Formula	Symmetry	System	Functional	Remark	Result
Bi₆Y₅Ca	C2/m	-	r2SCAN+rVV10	-	mean Bader basin volume V_Bader of Ca 14.9 Å³; mean Bader basin volume V_Bader of Y 17.6 Å³; mean Bader basin volume V_Bader of Bi 45.9 Å³
KH₃Cl₄	R-3c	-	DFT-r2SCAN	-	average partial charge on potassium by Bader partitioning 0.89 e; average partial charge on hydrogen by Bader partitioning 0.40 e; average partial charge on chlorine by Bader partitioning -0.52 e
Zr₄PTe₅	C2/m	-	r2SCAN+rVV10	-	distance between the nearest zirconium and phosphorus atoms 2.56 Å; distance between the nearest zirconium and tellurium atoms 2.87 Å
AuNiSi₂	P-3m1	-	DFT-r2SCAN	-	ε′(633 nm) -3.6; imaginary permittivity ε″ at 633 nm 15
alpha-Cr₂CaO₄	-	-	r2SCAN+U	-	spacing between the uppermost valence band and the next one of like spin 0.00 eV
Zr5CoSn3	P63/mcm	-	DFT-r2SCAN	-	site-resolved magnetic moment (Co) 1.60 μB; site-resolved magnetic moment (Sn) 0.03 μB
Au₂Ta	I4/mmm	-	DFT-r2SCAN	-	shear elastic modulus 54.9 GPa; E-modulus 150 GPa; Poisson ratio (ν) 0.36; volumetric mass density 18.3 g/cm3; bulk modulus of elasticity 182 GPa; elastic anisotropy index Aᵁ 0.40
C₁₈H₁₆Cl₄N₂O₂	P-1	-	r2SCAN+rVV10	-	conduction-band density-of-states effective mass 1.5 m0; effective density of states in the conduction band at 300 K 4.7e+19 per cm³; energy of the next conduction band above the lowest one 1.54 eV; hole effective mass 2.6 m0; hole density-of-states effective mass 6.2 m0; effective density of states in the valence band at 300 K 3.9e+20 per cm³
SnS₂O₈	C2/m	119Sn Mössbauer spectrum	r2SCAN+rVV10	-	Sn isomer shift δ (vs. CaSnO₃ or SnO₂) 0.01 mm/s; nuclear quadrupole splitting of Sn 1.04 mm/s; EFG Vzz (Sn) -11.2 ×10²¹ V/m²; asymmetry parameter η of the Sn EFG tensor 0.86
TaMn₂O₅	Cmcm	-	r2SCAN+U	-	(ρλ)_max (worst transport axis) 84.8 ×10⁻¹⁶ Ω m²; spin polarization P of the electric current 100 %
MgCoSi2O6	C2/c	-	r2SCAN+U	-	mean Bader basin volume V_Bader of Mg 4.9 Å³; mean Bader basin volume V_Bader of Co 8.9 Å³; mean Bader basin volume V_Bader of Si 2.8 Å³; mean Bader basin volume V_Bader of O 13.8 Å³
Cu₂Rb₃Br₂Cl₅	I4/mmm	-	r2SCAN+U+rVV10	-	V/N 26 Å3/atom
FrAsSe3	P21	-	DFT-HSE06	-	computed Eg 2.1 eV
PdMgAg₂F₆	C2/m	-	DFT-r2SCAN	elastically unstable	elastic constant C44 -0.9 GPa; elastic constant C55 18.7 GPa; elastic constant C66 9.3 GPa; elastic constant C15 0.1 GPa; elastic constant C25 8.3 GPa; elastic constant C35 30.3 GPa
LaCo2Ga	Pmma	-	DFT-r2SCAN	-	average partial charge on lanthanum by Bader partitioning 1.33 e; average partial charge on cobalt by Bader partitioning -0.32 e; average partial charge on gallium by Bader partitioning -0.68 e
IrRh₂ScB	P4/mmm	-	DFT-r2SCAN	-	DOS at EF with SOC 0.60 per eV per atom; cohesive energy with SOC 6.19 eV/atom